Task: estimate the LDA result for zinc-blende gallium nitride (+2.25% uniaxial strain along [001]).
Answer: calculated E$_{gap}$ 1.46 eV
Experimentally, unstrained GaN (cubic, F-43m) has a band gap of 3.23 eV (300 K).

Q: What does revTPSS give for rhombohedral HgSnSe$_{2}$ in R$\bar{3}$m, No. 166 (on the lattice of PbSnSe2)?
A: The calculated E$_{gap}$ is 0.00 eV.

Q: What does PBE+D3(BJ) give for TiPI in P3m1 (on the lattice of ZrPI)?
A: The calculated E$_{gap}$ is 0.96 eV.

Q: What does HSE06@PBE give for trigonal Ga$_{2}$AlP$_{3}$ in P3m1, No. 156?
A: The calculated E$_{gap}$ is 2.31 eV.

Q: What does PBE0@PBE give for orthorhombic niobium pentoxide in Pmmn, No. 59?
A: The calculated E$_{gap}$ is 4.77 eV.
In the lab, Nb2O5 (phase not stated) shows a band gap of 3.4 eV (n-type).

Task: estimate the HSE06 result for monoclinic LuScTaNbO$_{8}$ in P2, No. 3.
Answer: calculated E$_{gap}$ 5.31 eV

Q: What does GW (G0W0@PBE) give for cubic sodium bromide in Pm$\bar{3}$m, No. 221?
A: The calculated E$_{gap}$ is 5.15 eV.
When NaBr (NaCl structure, Fm-3m) is measured, the band gap is 7.5 eV (approximate value).

Task: estimate the LDA result for monoclinic SnCO$_{4}$ in C2, No. 5 (at 7.5 GPa).
Answer: calculated E$_{gap}$ 1.22 eV

Q: What does WC give for tetragonal CsNaPdI$_{2}$Br$_{4}$ in I$\bar{4}$m2, No. 119 (at 1.5 GPa) (remark: doubtful: the gap is so narrow that the bands may be crossed or inverted)?
A: The calculated E$_{gap}$ is 0.06 eV.

Task: estimate the HSE06@PBE result for tetragonal hafnium silicate in I4$_{1}$/a, No. 88 (on the lattice of HfGeO4).
Answer: calculated E$_{gap}$ 6.62 eV
When unstrained HfSiO4 (amorphous) is measured, the band gap is 6.0 eV.

Task: estimate the GFN1-xTB (tight binding) result for trigonal Ge$_{6}$O in P$\bar{3}$1m, No. 162 (at 20 GPa) (remark: doubtful: it relaxed to a cell whose proportions differ from the given one's by over 8%).
Answer: calculated E$_{gap}$ 0.00 eV

Task: estimate the PBE0@PBE result for tetragonal cadmium fluoride in P4$_{2}$/mnm, No. 136 (+2.4% biaxial strain in the (001) plane).
Answer: calculated E$_{gap}$ 5.67 eV
In the lab, unstrained CdF2 (cubic fluorite, Fm-3m) shows a band gap of 8.0 eV.